First-principles data

Within r2SCAN+rVV10, a (0001)-cut slab of B4 (wurtzite, P63mc) ZnO with 10 cationic layers and vacuum on both sides (2×2 surface unit cell, area 36 Å², 2 F⁻ added to the positively charged face and an equal number of H⁺ to the negatively charged face) (remark: not checked against measurements) is found to have a ⟨M–F⟩ bond length of 3-coordinated F at the positive polar (P⁺) termination of 2.15 angstrom, an average Bader charge on F atoms bonded to 3 cations at the positively polarized surface of -0.77 e, a ⟨M–O⟩ bond length of 4-coordinated O at the positive polar (P⁺) termination of 1.98 angstrom and an average Bader charge on O atoms bonded to 4 cations at the positively polarized surface of -1.25 e.